First-principles data

| formula | case | theory | remark | result |
|---|---|---|---|---|
| Si(100)-(2×1), with one NH2 and one H on each dimer, and every NH2 on the same side of the row | band of the N-H stretch of weakly hydrogen-bonded NH bonded to Mo and Si (one mode per cell) at the reacting site after the step N-H* + MoO2Cl2 → N-MoO2Cl* + HCl, 1.2 nm² cell | PBEsol | not checked against measurements; the product may have lower forms; rough, from few k-points | IIR per cell (in-plane, x + y) 2500 km/mol |
| (101)-oriented alpha-cristobalite SiO2 with 4.9 Q3 Si-OH surface sites per nm² | band of the Si-O stretch of OH bonded to Ga and Si (mixed with the motion of the slab's own bonds; one mode per cell) at the reacting site after the step O-H* + GaMe3 → O-GaMe2* + CH4, computational cell 1.6 nm² in area | PBEsol | not checked against measurements; the product may have lower forms | surface-normal component of the infrared intensity per cell 44 km/mol |